Simulation summary

HSE06-D3(BJ) run on SiO₂(101) (α-cristobalite, 4.9 single silanols/nm²), band of the O-H stretch of OH bonded to Si (4 modes per cell), in-plane cell area of 1.6 nm² (remark: such values missed their lab check in r2SCAN+rVV10) finished: intensity-weighted mean harmonic frequency = 3840 cm⁻¹
rev-vdW-DF2 run on H-terminated Si(100)-(2×1) (one H per dimer atom), band of the bend of SiH bonded to three Si (2 modes per cell) at the reacting site after the step Si-H* + HfBr4 → Si-HfBr3* + HBr, in-plane cell area of 1.2 nm² (remark: the product may have lower forms) finished: intensity-weighted mean harmonic frequency = 589 cm⁻¹